DFT results

compound & symmetry & system & method & remark & result \\
\hline
RuSi & Pm-3m, #221 & vacancy-assisted In migration, on Ru's site, paired with a vacancy of Ru & optB86b-vdW on r²SCAN geometries & not checked against measurements; activation energies built on it missed their lab check & migration energy for three-dimensional diffusion 3.27 eV; highest saddle-point energy for solute jumps, relative to the most stable solute–vacancy pair 3.27 eV \\
NiSi2 & Fm-3m, #225 & interstitial Cd diffusion & PBEsol on r²SCAN geometries & not checked against measurements & migration energy for three-dimensional diffusion 1.75 eV; dissolution energy of Cd at the rate-limiting saddle point (reference: bulk cadmium) 6.24 eV \\
RuAl & Pm-3m & In migration by the vacancy mechanism, on Al's site, paired with a vacancy of Al & PBEsol on r²SCAN geometries & not checked against measurements; a structure wasn't relaxed in its final electronic state; an upper bound; activation energies built on it missed their lab check & migration energy for three-dimensional diffusion 3.49 eV; highest saddle-point energy for solute jumps, relative to the most stable solute–vacancy pair 3.39 eV \\
Ti & P63/mmc & Hf migration by the vacancy mechanism, on Ti's site, paired with a vacancy of Ti & RPBE on r²SCAN geometries & not checked against measurements; a structure wasn't relaxed in its final electronic state & activation energy for migration within the (001) plane 0.55 eV; upper bound on the migration barrier for three-dimensional diffusion 0.59 eV; highest saddle-point energy for solute jumps, relative to the most stable solute–vacancy pair 0.39 eV; solute–vacancy binding energy (positive = attractive) 0.09 eV \\
HfC & Fm-3m, #225 & vacancy-assisted Si migration, on Hf's site, paired with a vacancy of Hf & RPBE on r²SCAN geometries & not checked against measurements; a lower path may be missing; activation energies built on it missed their lab check & migration energy for three-dimensional diffusion 4.10 eV; highest saddle-point energy for solute jumps, relative to the most stable solute–vacancy pair 2.10 eV \\
Zr & P6_3/mmc, #194 & vacancy-assisted K migration, on Zr's site, paired with a vacancy of Zr & optB86b-vdW on r²SCAN geometries & not checked against measurements & migration energy for three-dimensional diffusion 0.94 eV; highest saddle-point energy for solute jumps, relative to the most stable solute–vacancy pair 0.94 eV; solute–vacancy binding energy (positive = attractive) 0.59 eV \\
Ti2AlC & P6_3/mmc, #194 & vacancy-assisted Ca migration, on Al's site, paired with a vacancy of Al & RPBE on r²SCAN geometries & not checked against measurements; a structure wasn't relaxed in its final electronic state; activation energies built on it missed their lab check & activation energy for migration within the (001) plane 0.77 eV; highest saddle-point energy for solute jumps, relative to the most stable solute–vacancy pair 0.42 eV \\
Mo adatom on the terminating Al layer of the C2/m Al8Mo3(201) slab & - & ideal cut, cell with β = 101° & RPBE & the same calculation in r2SCAN missed its lab check on pure metals' adatoms; its lowest form is Mo on Al's site plus Al adatom; a lower path may exist; may not be converged with the cell's size; uses lower magnetic states in which it wasn't relaxed; another, rearranged cut of this plane is lower; this ideal face wouldn't be stable in equilibrium & migration energy barrier in the [0-10] direction 0.89 eV; E_f + E_m, diffusion ∥ [0-10], stoichiometric, 300 °C 1.42 eV; ΔE_mig (∥ [0-10], relative to lowest metastable state on path) 0.58 eV; migration energy E_m for motion across [0-10] 3.16 eV; diffusion activation energy Q = E_f + E_m across [0-10], stoichiometric crystal at 300 °C 3.68 eV; TS energy across [0-10] relative to the unreconstructed defect 1.99 eV \\
ZnO & - & interstitial Br diffusion, path: the lowest for long-range travel, charge -1 & hybrid DFT (HSE06) & not checked against measurements & migration energy 0.84 eV \\
MoSi2 & I4/mmm, #139 & interstitial Fe diffusion & optB86b-vdW on r²SCAN geometries & not checked against measurements & activation energy for migration within the (001) plane 2.54 eV; migration energy for three-dimensional diffusion 2.58 eV \\
BN & F-43m & Br migration by the interstitial mechanism, path: the lowest for long-range travel, charge +1 & DFT (r2SCAN) & not checked against measurements & migration energy 5.77 eV; volume of migration, defined as +∂E_m/∂p 0.9 Å³; minimum ∂E_m/∂ε_biax over orientations, (001) plane, tensile strain positive -213 meV/%; biaxial strain sensitivity of the activation energy for migration, (001) plane, tension positive, signed maximum over orientations 60 meV/%; minimum strain derivative of the migration barrier over orientations, uniaxial stress along [110] (tensile strain positive) -150 meV/%; largest (most positive) strain coefficient of the migration energy among orientations, under uniaxial tension along [110] 179 meV/% \\
TiAlN2 & I4_1/amd, #141 & diffusion of the Be(N)-V(N) complex, an ordered alloy & PBEsol on r²SCAN geometries & not checked against measurements; activation energies built on it missed their lab check & activation energy for migration in the [010] direction 2.10 eV; upper bound on the migration barrier for three-dimensional diffusion 2.13 eV; highest saddle-point energy for solute jumps, relative to the most stable solute–vacancy pair 1.38 eV \\
diffusion of the pair of substitutional Cl and a vacancy on Ti sites in bulk C54 TiSi2 & - & - & DFT-PBEsol & not checked against measurements; the defect's lowest form includes an antisite, and might come apart; a path might leave an antisite behind & E_m 3.90 eV \\
diffusion of the pair of substitutional Mo and a vacancy on Al sites along the Σ5 (210)[001] symmetric tilt grain boundary in L12 Al3Sc & - & - & DFT (r2SCAN) & not checked against measurements & energy barrier to migration along [001] 1.50 eV; energy barrier to migration along [1-20] 1.93 eV; migration barrier along the easiest direction, referenced to bulk -0.54 eV; migration barrier in the easiest direction minus the bulk's, plus the segregation energy -1.89 eV \\
Ni2Si & Pnma, #62 & interstitial Al diffusion, axes b < a < c & RPBE on r²SCAN geometries & not checked against measurements & activation energy for migration in the [010] direction 1.06 eV; activation energy for migration within the (100) plane 1.23 eV; migration energy for three-dimensional diffusion 1.40 eV; dissolution energy of Al at the rate-limiting saddle point (reference: bulk aluminum) 3.78 eV \\
NbC & Fm-3m, #225 & vacancy-assisted Bi migration, on Nb's site, paired with a vacancy of Nb & RPBE on r²SCAN geometries & not checked against measurements; the ideal crystal is unstable in this method; an upper bound; activation energies built on it missed their lab check & migration energy for three-dimensional diffusion 3.62 eV \\
Ta2AlC & P6_3/mmc, #194 & vacancy-assisted Sn migration, on Al's site, paired with a vacancy of Al & DFT (r2SCAN) & not checked against measurements; activation energies built on it missed their lab check & activation energy for migration within the (001) plane 0.66 eV; highest saddle-point energy for solute jumps, relative to the most stable solute–vacancy pair 0.54 eV \\
RhSi & Pnma & Cu migration by the vacancy mechanism, on Si's site, paired with a vacancy of Si, axes b < a < c & optB86b-vdW on r²SCAN geometries & not checked against measurements; activation energies built on it missed their lab check & activation energy for migration in the [010] direction 0.50 eV; upper bound on the migration barrier for three-dimensional diffusion 1.63 eV; highest saddle-point energy for solute jumps, relative to the most stable solute–vacancy pair 0.37 eV \\
TiAl3 & I4/mmm, #139 & vacancy-assisted Mn migration, starting from Mn on Al's site and a vacancy of Al, whose lowest pair has Mn moved to Ti's site & RPBE on r²SCAN geometries & not checked against measurements; a lower, disordered structure isn't counted; an upper bound; activation energies built on it missed their lab check & activation energy for migration within the (001) plane 0.90 eV; upper bound on the migration barrier for three-dimensional diffusion 1.32 eV; highest saddle-point energy for solute jumps, relative to the most stable solute–vacancy pair 0.80 eV \\
IrO2 & P42/mnm & Cr migration by the vacancy mechanism, on Ir's site, paired with a vacancy of Ir & PBEsol on r²SCAN geometries & not checked against measurements; activation energies built on it missed their lab check & migration energy for three-dimensional diffusion 4.32 eV; highest saddle-point energy for solute jumps, relative to the most stable solute–vacancy pair 2.98 eV \\
Ta2C & P-3m1, #164 & vacancy-assisted Sn migration, on Ta's site, paired with a vacancy of Ta & RPBE on r²SCAN geometries & not checked against measurements; activation energies built on it missed their lab check & activation energy for migration within the (001) plane 4.33 eV; upper bound on the migration barrier for three-dimensional diffusion 6.28 eV; highest saddle-point energy for solute jumps, relative to the most stable solute–vacancy pair 4.33 eV \\
IrSi & Pnma, #62 & vacancy-assisted Ti migration, on Ir's site, paired with a vacancy of Ir, axes b < a < c & optB86b-vdW on r²SCAN geometries & not checked against measurements; an upper bound; activation energies built on it missed their lab check & activation energy for migration in the [010] direction 2.97 eV; upper limit of the migration energy within the (001) plane 3.23 eV; upper bound on the migration barrier for three-dimensional diffusion 3.54 eV; highest saddle-point energy for solute jumps, relative to the most stable solute–vacancy pair 2.75 eV \\
Ru2Al3 & I4/mmm, #139 & vacancy-assisted Co migration, on Al's site, paired with a vacancy of Al & optB86b-vdW on r²SCAN geometries & not checked against measurements; an upper bound; activation energies built on it missed their lab check & activation energy for migration within the (001) plane 0.89 eV; upper bound on the migration barrier for three-dimensional diffusion 3.02 eV; highest saddle-point energy for solute jumps, relative to the most stable solute–vacancy pair 0.44 eV \\
Ni3Si & Pm-3m & W migration by the vacancy mechanism, on Ni's site, paired with a vacancy of Ni & PBEsol on r²SCAN geometries & not checked against measurements; an upper bound; activation energies built on it missed their lab check & migration energy for three-dimensional diffusion 0.97 eV; highest saddle-point energy for solute jumps, relative to the most stable solute–vacancy pair 0.75 eV \\
diffusion of the pair of substitutional Cl and a vacancy on Si sites along the coincidence interface of tetragonal MoSi2(110) with Si-terminated 3C-SiC(111) & - & matched at 4:9 surface cells, rotated by 0.1°, SiC strained by -2% and -2.3% & DFT-PBEsol & the same calculation in r2SCAN missed its lab check; an idealized interface & energy barrier to migration along [-111] 2.96 eV; E_m in the plane, perpendicular to [-111] 2.96 eV; migration barrier along the easiest direction, referenced to bulk 1.55 eV; migration barrier in the easiest direction minus the bulk's, plus the segregation energy -1.18 eV \\
TaSi2 & P6_222, #180 & vacancy-assisted Hf migration, on Ta's site, paired with a vacancy of Ta & DFT (r2SCAN) & not checked against measurements; an upper bound; activation energies built on it missed their lab check & activation energy for migration in the [001] direction 5.82 eV; upper bound on the migration barrier for three-dimensional diffusion 5.84 eV; highest saddle-point energy for solute jumps, relative to the most stable solute–vacancy pair 4.97 eV \\
InP & - & diffusion of the Zr(In)-V(In) complex, path: the lowest for long-range travel, charge -2 & DFT-PBEsol & - & migration energy 1.45 eV \\
cubic Sc2O3 & Ia-3, #206 & interstitial P diffusion, path: the lowest for long-range travel, charge -1 & DFT-PBEsol & not checked against measurements & migration energy 1.19 eV \\
ScAl & Pm-3m, #221 & vacancy-assisted Nb migration, on Sc's site, paired with a vacancy of Sc & PBEsol on r²SCAN geometries & not checked against measurements; the whole cell distorts, so it may depend on the cell's size; activation energies built on it missed their lab check & migration energy for three-dimensional diffusion 1.84 eV; highest saddle-point energy for solute jumps, relative to the most stable solute–vacancy pair 1.84 eV \\
ZnSe & - & interstitial Na diffusion, path: the lowest for long-range travel, charge +1 & hybrid DFT (HSE06) & not checked against measurements & migration energy 0.89 eV; volume of migration, defined as +∂E_m/∂p 6.7 Å³; dE_m/dε for in-plane biaxial strain, (001) plane (ε > 0 in tension) -22 meV/%; minimum strain derivative of the migration barrier over orientations, uniaxial stress along [110] (tensile strain positive) -33 meV/%; largest (most positive) strain coefficient of the migration energy among orientations, under uniaxial tension along [110] 11 meV/% \\
TiB2 & P6/mmm & Pt migration by the interstitial mechanism & optB86b-vdW on r²SCAN geometries & not checked against measurements & activation energy for migration within the (001) plane 2.24 eV; migration energy for three-dimensional diffusion 3.12 eV; relative energy of the true interstitial configuration, referenced to the most stable configuration with the atom on a host site 1.79 eV; direct interstitial hopping barrier (no intermediate substitutional configuration) 0.45 eV \\
TaN & P-62m, #189 & vacancy-assisted Os migration, on Ta's site, paired with a vacancy of Ta & RPBE on r²SCAN geometries & not checked against measurements; activation energies built on it missed their lab check & activation energy for migration in the [001] direction 3.30 eV; upper bound on the migration barrier for three-dimensional diffusion 4.73 eV; highest saddle-point energy for solute jumps, relative to the most stable solute–vacancy pair 2.22 eV \\